formula; space group; theory; E_form [eV per atom]
Se6 Sn2 Ti1; C2/m; rVV10; -0.51